First-principles data

Q: What does rev-vdW-DF2//r2SCAN+rVV10 give for GaEt3 adsorbed on 4H-SiC(0001), with one H on each top Si atom (molecular adsorption, coverage 1.02 nm⁻²) (remark: not checked against measurements)?
A: The energy of adsorption, negative when adsorption is favorable is -0.56 eV.

Task: estimate the RPBE on r2SCAN+rVV10 geometries result for one Ca atom on free-standing monolayer 1H-MoS2 with O substituting both S atoms of one column (remark: the same calculation in r2SCAN+rVV10 missed its lab check; may not be converged).
Answer: E_bind at the most favourable binding site, free-atom reference, positive when bound 1.27 eV, transition-state energy for penetration relative to the free atom 4.45 eV, relative energy of the deepest site (zero: adatom on pristine sheet) -0.52 eV and transition-state energy of through-layer migration, adatom on the pristine layer as reference 5.20 eV

Task: estimate the harmonic transition-state theory on rev-vdW-DF2 result for the reaction MoCp(CO)2(NO)* → Mo(cyclo[CCHCHCHCH])(CO)2(NO)* + H* on Mo(110) precovered with 9.1 NH per nm² (1.75 nm² surface supercell) (remark: this method missed its lab check on clean surfaces' barriers; the layer has a lower arrangement that the search missed; the barrier may be too high, as the path starts above the reactants' lowest state; may be too fast, as any rise to the separated fragments isn't counted).
Answer: log10 of the rate constant of the forward reaction in s⁻¹ at 200 °C -7.7, log10 of the rate constant of the forward reaction in s⁻¹ at 300 °C -4.0, log10 of the rate constant of the forward reaction in s⁻¹ at 400 °C -1.4 and log10 of the reactive sticking coefficient at 300 °C, neglecting site blocking by the layer 0.0

Task: estimate the HISS result for a Si DB backed by three Si atoms near the Si(001)/HfSiO4 interface (0.5 Å into the Si from interface 2, the lower (001) face of Si against HfSiO4, total charge 0, reaction: Si-Cl + H2O → Si-OH + HCl) (remark: one path at one site in one model; the climb out of an intermediate well exceeds this barrier; more than one step, with one saddle converged; not checked against measurements).
Answer: E_a,rev 0.07 eV

Q: What does DD-PBE0 on r2SCAN geometries give for amorphous SiOₓ (x = 1.5) containing one interstitial Ti atom (ε_F = E_g/2, referenced to the VBM) (remark: not checked against measurements; the glass is a bond-switching model; charge or spin leaves the guest in some cells)?
A: The energetically favoured charge state is 1 e.

Q: What does rev-vdW-DF2 give for subsurface O interstitial in TiN(100) (weakest-bound of 7 O_ads per cell (9.8 nm⁻²) taken to its lowest-energy site with depth between 2.15 and 4.3 Å, the rest remaining O_ads) (remark: this method missed its lab check on pure metals; metastable, as a structure with a displaced host atom lies over 1 eV lower; reference state: metastable, as a structure with a displaced host atom lies over 1 eV lower)?
A: The energy with respect to surface-adsorbed O is 3.04 eV.

Task: estimate the r2SCAN result for Be on B's site next to Si on B's site in BN in F-43m (in its lowest form at each charge) (remark: not checked against measurements).
Answer: lowest principal elastic dipole moment at charge 0 (positive sign: defect expands the lattice) 20.6 eV, intermediate eigenvalue of the elastic dipole tensor in charge state 0 (positive for lattice expansion) 22.5 eV and highest principal component of the elastic dipole tensor, P_max (charge state 0, positive for expansion of the host) 23.7 eV

Q: What does PBE0-D3(BJ)/SMD//B3LYP-D4 give for aqueous Ge-Si scission with F⁻ as the etching species (Ge(OH)F2-SiH3 cluster for SiGe) (3 additional explicit water molecules, 1 M etchant, associative mechanism) (remark: this method missed its lab check; no saddle was found, so a constrained structure stands in for it)?
A: The G(TS1) − G(separated reactants) for Ge–F formation at 25 °C is 22.9 kJ mol⁻¹.

Q: What does ωB97M-V/C-PCM//B3LYP-D4 give for the aqueous-phase reaction of OH⁻ with Si(SiH3)(OH)2-SiH3 (Si cluster model) that breaks the Si-Si bond (no additional explicit waters, 1 M etchant, associative pathway) (remark: this method missed its lab check; with so few waters the separated reactants lie too high, so the etchant seems too reactive)?
A: The ΔG(separated reactants → product complex) at 25 °C is -171.9 kJ mol⁻¹.

Task: estimate the rev-vdW-DF2 result for an ordered monolayer of the thiol C8H18S (R-SH → RS* + ½ H2, R = octyl) on clean tetragonal W2N(001) with the β-Mo2N structure (coverage 5.46 molecules nm⁻², 1 per surface cell) (remark: this kind of calculation missed its lab check; such changes were mostly too negative).
Answer: work-function modification Δϕ due to the coating -0.90 eV

Task: estimate the r2SCAN result for vacancy-mediated migration of Sc in cubic Ru-Al compound RuAl in Pm-3m, No. 221 (substituting for Al, as a complex with a vacant Al site) (remark: a structure wasn't relaxed in its final electronic state).
Answer: Bader charge on Sc at the saddle point 1.50 e, magnetic moment of Sc at the transition state 0 μ_B, V_rel (saddle point) 7.6 Å^3, nearest scandium-ruthenium distance at the transition state 2.63 Å and nearest scandium-aluminum distance at the transition state 2.95 Å

Task: estimate the rev-vdW-DF2 result for the band of the bend of OH bonded to Hf (mixed with the torsion of OH bonded to Si; one mode per cell) at the reacting site after the step Hf-O-H* + HfCl4 → Hf-O-HfCl3* + HCl (earlier: HfCl4 binds at O-H and loses Cl as HCl, then H2O replaces the grafted group's Cl with OH, releasing HCl (three times)) on α-cristobalite SiO2(101) surface with 4.9 single silanol groups per nm² (1.6 nm² supercell) (remark: not checked against measurements; the product may have lower forms).
Answer: per-cell infrared absorption intensity for light polarized normal to the surface 4.8 km/mol

Q: What does r2SCAN give for an O atom (bonded to 3 In and 1 Ga; 3.23 Å from the defect) at an O vacancy holding one H (charge +1; as H on metal; the missing O was bonded to 2 In and 2 Ga; nearest metals Ga at 1.8 Å, In at 2.2 Å, Ga at 2.3 Å, In at 2.4 Å and Ga at 3.4 Å) in amorphous indium-gallium oxide (2:1 In:Ga) (remark: such values missed their lab check; a learned potential made the glass; the structure isn't a minimum in HSE06)?
A: The ¹⁷O quadrupole coupling constant (C_Q) is -2.89 MHz and the η_Q is 0.46.

Task: estimate the CCSD(T) with measured sublimation enthalpies and rev-vdW-DF2's formation energy of the solid result for the reaction 10 Ti(CH3)Cl3(g) + Si2Cl6(g) + 5 H2(g) → TiSi2(s) + 9 TiCl4(g) + 10 CH4(g).
Answer: Δ_rH(298 K) -9.69 eV

Task: estimate the HISS result for N on Si's site with added H near the interface of nitrided SiO2 on Si(001) (7.6 Å deep in Si, measured from interface 1) (remark: one site in one model; shallow levels aren't counted; the passivant doesn't stay bonded at the defect).
Answer: q for all E_F within the Si band gap 0.00 e

Task: estimate the RPBE//rev-vdW-DF2 result for the reaction cod* → cyclo[CH2CH2CHCHCH2CHCHCH]* + H* on Al/Cu-terminated θ-CuAl2(101) (cod: 1,5-cyclooctadiene) (remark: the reactant is unbound in this method, so this means little).
Answer: energy barrier for the surface reaction from the adsorbed initial state 1.18 eV